1. AlIn2S4 (space group I-4, #82): MS-B86bl volume 27.0 Å³/atom